| compound | space group | theory | electrons per atom (filled shells, C 2p) | band centre from the valence band top (filled shells, C 2p) [eV] | electrons per atom (filled shells, H 1s) | band centre from the valence band top (filled shells, H 1s) [eV] | electrons per atom (filled shells, O 2p) | band centre from the valence band top (filled shells, O 2p) [eV] |
|---|---|---|---|---|---|---|---|---|
| (C10H10N2)(C4O4) | P-1 | r2SCAN+rVV10 | 2.6 | -5.09 | 0.6 | -6.46 | 4.7 | -2.72 |